{"compound": "Cu3Au4", "space_group": "I4/mmm, #139", "system": "(001) face", "method": "r²SCAN", "WF [eV]": 4.90}
{"compound": "Sc3Ni6Pb5", "space_group": "Immm, #71", "method": "r²SCAN", "heat of formation [eV atom⁻¹]": -0.17}
{"compound": "Dion–Jacobson phase CsSr2Nb3O10", "method": "r²SCAN", "magnetization M [μB/atom]": 0.00}
{"compound": "AlSb", "system": "(331) face", "method": "r2SCAN+rVV10", "remark": "may be polar", "surface energy γ [J/m2]": 0.98}